[r2SCAN] NiAuTe4 (P2/m): lattice constant a = 5.333 Å, lattice constant b = 3.998 Å, lattice constant c = 7.369 Å
[r2SCAN] RuPt2Au (R-3m), (11-20) surface, 8.3 Å film: density of states within about 0.2 eV of the Fermi level = 1.351 states/eV per atom
[r2SCAN] tetragonal NiPtCo2Fe6 (P4mm), manganese incorporated on the iron sublattice (Mn_Fe) (next to 4 Fe and 4 Ni), dopant: Mn, 16.7%: density of states within about 0.4 eV of the Fermi level = 0.575 states/eV per atom, spin polarisation near the Fermi level = -53.20 %, net spin moment of the cell = 23.03 μB, largest spin moment on one atom = 3.491 μB
[N12] monoclinic AlGaIn3AsSb4 (Pm): energy of mixing from In4AlAsSb4 and Ga4AlAsSb4 in the R3m structure = 13.91 meV/atom
[HSE06] tetragonal IrRuSrSi2(1 0 0) (I-4m2), 12.5 Å thick layer: calculated band gap = 0.00 eV
[r2SCAN] NbNiCuAl (F-43m), (110) surface, 6.3 Å film: mean distance to the nearest neighbour = 2.482 Å, distance between the film's outermost nuclei = 4.870 Å, shortest distance between two atoms = 2.401 Å
[mBEEF] tetragonal Zn2RuZr3 (P4/mmm): density of states within about 0.4 eV of the Fermi level = 0.501 states/eV per atom
[HSE06] tetragonal Ni2RhFe(1 0 0) (I4/mmm), 7.1 Å thick layer: magnetic moment = 1.52 μB/atom